| crystal | system | method | mean distance from N to 3 O neighbours (for the defect's N) [Å] | mean distance from Na to 3 O neighbours (for the defect's Na) [Å] |
|---|---|---|---|---|
| magnesia | Na<sub>Mg</sub>–N<sub>O</sub> complex, defect charge +4, Cs point symmetry | RPBE at r2SCAN's lattice | 1.457 | 2.095 |